{"formula": "hcp Ru(0001) / 1 atomic plane of hcp Ti(0001) / hcp Ru(0001) junction", "case": "listed from the bottom up, matched at 16:13:16 surface cells, strained by up to 1.5%, each crystal's close-packed rows turned from the last one's by 14° then 14°", "xc": "RPBE", "remark": "the same calculation in r2SCAN missed its lab check; an idealized interface", "work of adhesion between the titanium and the upper ruthenium [J m⁻²]": 4.43}
{"formula": "HfF4 bulk", "sg": "C2/c", "case": "etch reaction HfF4(s) + 2 HCOOH(g) → HfF2(HCOO)2(g) + 2 HF(g)", "xc": "r2SCAN+rVV10", "ΔE_rxn per atom removed (overall reaction) [eV]": 3.01}
{"formula": "amorphous In-Ga-Zn-O (In:Ga:Zn = 3:1:2)", "case": "In atom (bonded to 6 O at 2.08 to 2.56 Å), defect-free, quenched sample 4", "xc": "HSE06 on r2SCAN geometries", "remark": "such values missed their lab check, which had only other elements; a learned potential made the glass", "¹¹⁵In quadrupole coupling C_Q (eQV_zz/h) [MHz]": -209}
{"formula": "pristine ruthenium (0001) substrate", "case": "surface Ru atom (bonded to 9 Ru, and to Cl and Al of the adsorbate; level with the adsorbate-free surface's top heavy atom) beside intact adsorbed AlMe2Cl, coverage 0.99 per nm²", "xc": "r2SCAN ΔSCF on r2SCAN+rVV10 geometries", "remark": "its lab check passed, but had no case like this; at best metastable, as a reacted form is lower", "binding energy Eb of the ruthenium 3d5/2 level with respect to the Fermi energy after calibration to one experimental line [eV]": 279.72, "XPS chemical shift of Ru 3d5/2 from the substrate component [eV]": -0.28, "initial-state term of ΔEB(Ru 3d5/2) relative to the substrate line [eV]": -0.26, "final-state contribution to the Ru 3d5/2 core-level shift relative to the substrate peak [eV]": -0.02}
{"formula": "[Pb(NH2OH)(OH)(H2O)4]⁺ cation in water", "case": "distorted pentagonal pyramidal, singlet, ligand bound by 1 amine N, protonated at O on N; ligand, in any protonation state: hydroxylamine", "xc": "ωB97M-V/SMD//B3LYP-D4 with no outer waters", "HOMO energy [eV]": -9.797, "E_LUMO (possibly a diffuse state) [eV]": 0.598, "continuum solvation energy [kJ mol⁻¹]": -338.5, "dipole moment in the center-of-mass frame [D]": 10.34}
{"formula": "gas-phase ion-pair formation e⁻ + ZnEt(NCO) → Zn(NCO)⁻ + C2H5⁺ + e⁻", "xc": "B2GP-PLYP-D3(BJ)//ωB97X-D3(BJ)", "remark": "not checked against measurements", "thermodynamic threshold (T = 0 K) [eV]": 8.89}
{"formula": "elementary step CCHCHCC(C)O* + * → CHCHCC(C)O* + C* on Ir(211)", "xc": "rev-vdW-DF2", "stretched C–C distance of the dissociating bond in the transition state [Å]": 2.12, "TS imaginary mode frequency with a frozen slab (absolute value) [cm^-1]": 262, "q_ads(TS), net Bader charge [e]": -1.10, "ΔE_ZPE‡ for the forward reaction [eV]": -0.08}
{"formula": "BHBr* on Mo(321)", "xc": "r2SCAN+rVV10//rev-vdW-DF2", "remark": "the same calculation in rev-vdW-DF2 missed its lab check; some starts fell apart, so it may be short-lived", "formation energy referenced to gas-phase BH3, HBr and H2 [eV]": -3.14}